amorphous InGaZnO4 of low density (5.53 g/cm³), In atom (bonded to 6 O at 2.04 to 2.48 Å), defect-free, quenched sample 5 by HSE06 on r2SCAN geometries (remark: such values missed their lab check, which had only other elements; a learned potential made the glass) -> ¹¹⁵In quadrupolar coupling constant C_Q 209 MHz